Computed values

Within r2SCAN meta-GGA, the recoil ejection of HfF from the surface of hydroxylated monoclinic HfO₂(1̄11) (2.3 terminal and 2.3 bridging OH per nm²) with OH replaced by F at 3.1 per nm² (HfF kicked as a unit along the outward surface normal, shared ligands included, bound by 6 Hf-O and 1 F-Hf bonds, Hf 2.01 Å below the topmost atom, 1.31 nm² supercell, T = 0 K) is found to have a pre-recoil average Bader net charge of the oxygen atoms bonded to it of -1.31 e.